DFT results

ωB97X-D3(BJ) run on gas-phase RuOF4 + HN(CH3)2 ⟶ RuO(N(CH3)2)F3 + HF finished: singlet TS entropy relative to isolated reactants (T = 298 K, p = 1 bar) = -178.0 J/(mol K), ΔZPE‡ (singlet, relative to separated reactants) = -5.3 kJ/mol
PBE0-D3(BJ) run on the gas-phase reaction ZrCl3(OiPr) → ZrHCl3 + Me2CO (remark: not checked against measurements; the saddle lies below the separated products; a structure keeps a stray imaginary mode) finished: activation entropy ΔS‡ at T = 298 K and p = 1 bar for a single step = 0 J/(mol K)
ωB97X-D3(BJ) run on abstraction reaction Ta(CH3)3Cl2 + Br → Ta(CH2)(CH3)2Cl2 + HBr in the gas phase finished: ΔS‡(298 K, 1 bar) relative to separated reactants on the doublet surface = -103.9 J/(mol K), ZPE(TS) − ΣZPE(isolated reactants) for the doublet path = -14.0 kJ/mol
ωB97X-D3(BJ) run on gas-phase oxygen transfer TaHCp2 + N2O → TaH(O)Cp2 + N2 finished: ΔS‡(298 K, 1 bar) from separated reactants on the triplet surface = -160.3 J/(mol K), vibrational zero-point energy of the triplet transition state relative to that of the isolated reactants = 1.4 kJ/mol
ωB97X-D3(BJ) run on gas-phase protolysis MoCp2Cl2 + HCOOH → Mo(HCOO)Cp2Cl + HCl (remark: spin-contaminated) finished: singlet TS entropy relative to isolated reactants (T = 298 K, p = 1 bar) = -168.0 J/(mol K), ΔZPE‡ (singlet, relative to separated reactants) = -1.5 kJ/mol
ωB97X-D3(BJ) run on silylation channel of the gas-phase WOF4 + Si2Cl6 reaction leading to WO(SiCl3)F3 + SiCl3F finished: singlet TS entropy relative to isolated reactants (T = 298 K, p = 1 bar) = -191.5 J/(mol K), ΔZPE‡ (singlet, relative to separated reactants) = 3.4 kJ/mol
ωB97X-D3(BJ) run on the gas-phase silylation Hf(N(CH3)2)3Cp + Si2H6 → Hf(N(CH3)2)2(SiH3)Cp + SiH3N(CH3)2 finished: singlet TS entropy relative to isolated reactants (T = 298 K, p = 1 bar) = -236.1 J/(mol K), ΔZPE‡ (singlet, relative to separated reactants) = 20.8 kJ/mol
ωB97X-D3(BJ) run on gas-phase ligand exchange SiF4 + Si(CH3)3(N(CH3)2) → SiF3N(CH3)2 + SiF(CH3)3 finished: singlet TS entropy relative to isolated reactants (T = 298 K, p = 1 bar) = -204.2 J/(mol K), ΔZPE‡ (singlet, relative to separated reactants) = 10.7 kJ/mol
PBE0-D3(BJ) run on the gas-phase reaction Al(iPr-amd)I2 → Al(CH3)I2 + CH3CH(CH3)NC(CH3)NCHCH3, iPr-amd: N,N'-diisopropylacetamidinate (remark: the same calculation in ωB97M-V missed its lab check on main-group barriers; the saddle lies below the separated products; a bond opens before this saddle, over an unknown barrier) finished: one-step entropy of activation (298 K, 1 bar) = -17 J/(mol K)
ωB97X-D3(BJ) run on gas-phase reaction Ta(NH2)2Br3 + NH3 → Ta(NH2)3Br2 + HBr finished: singlet TS entropy relative to isolated reactants (T = 298 K, p = 1 bar) = -152.3 J/(mol K), ΔZPE‡ (singlet, relative to separated reactants) = -5.6 kJ/mol
ωB97X-D3(BJ) run on gas-phase oxidative addition Ru(CH3)Cp(CO) + CH3OH → RuH(CH3O)(CH3)Cp(CO) finished: singlet TS entropy relative to isolated reactants (T = 298 K, p = 1 bar) = -185.8 J/(mol K), ΔZPE‡ (singlet, relative to separated reactants) = -0.3 kJ/mol
ωB97X-D3(BJ) run on gas-phase protolysis Ti(N(CH3)2)3Cp + CH3OH → Ti(N(CH3)2)2(CH3O)Cp + HN(CH3)2 finished: singlet TS entropy relative to isolated reactants (T = 298 K, p = 1 bar) = -204.9 J/(mol K), ΔZPE‡ (singlet, relative to separated reactants) = 0.9 kJ/mol
ωB97X-D3(BJ) run on exchange reaction SiF4(g) + TiCl4(g) → SiClF3(g) + TiCl3F(g) finished: singlet TS entropy relative to isolated reactants (T = 298 K, p = 1 bar) = -153.8 J/(mol K), ΔZPE‡ (singlet, relative to separated reactants) = 2.0 kJ/mol
ωB97X-D3(BJ) run on Ir(CO)3 + SiCl4 abstraction channel of the gas-phase IrCl(CO)3 + SiCl3 reaction finished: ΔS‡(298 K, 1 bar) relative to separated reactants on the doublet surface = -190.8 J/(mol K), ZPE(TS) − ΣZPE(isolated reactants) for the doublet path = 1.0 kJ/mol
ωB97X-D3(BJ) run on bimolecular oxidative-addition reaction between RhH(PF3)3(g) and NH3(g) producing RhH2(NH2)(PF3)3(g) finished: singlet TS entropy relative to isolated reactants (T = 298 K, p = 1 bar) = -146.7 J/(mol K), ΔZPE‡ (singlet, relative to separated reactants) = -2.6 kJ/mol
ωB97X-D3(BJ) run on the gas-phase abstraction Pt(CH3)2(cod) + O → Pt(CH2)(CH3)(cod) + OH, cod: 1,5-cyclooctadiene finished: ΔS‡(298 K, 1 bar) from separated reactants on the triplet surface = -128.4 J/(mol K), vibrational zero-point energy of the triplet transition state relative to that of the isolated reactants = -9.7 kJ/mol